Simulation summary

compound; space group; functional; formation energy from the elements [eV per atom]
Ca3Sn; Pnma; r²SCAN; -0.53
TiV5; C2/m, no. 12; r²SCAN; 0.00
Ba4Mg(CN2)4F2; P21/c, no. 14; r²SCAN; -1.44
PtVO4; Cmmm, no. 65; r2SCAN+U+rVV10; -1.61
La3PN5; P3m1, no. 156; r2SCAN+rVV10; -1.26
ordered CaMg0.5Hg0.5S2; I-42m, no. 121; r²SCAN; -1.51
CaNi2F6; P-31m, no. 162; r2SCAN+U; -2.94
NbRh; P4/mmm, no. 123; r²SCAN; -0.45
C36 NbZn2; P63/mmc; r²SCAN; -0.23
Mn5Co6Ga; P-3m1; r²SCAN; -0.15
Ti5Pb3; Cmcm, no. 63; r²SCAN; -0.10
Fe5Ni2; I4/mmm; r²SCAN; -0.04
Ni4Ir; I4/mmm, no. 139; r²SCAN; 0.06
D022 TaNi3; -; r²SCAN; -0.34
CaPt2B; P6222; r²SCAN; -0.88
K2MnS2; Ibam, no. 72; r²SCAN; -1.35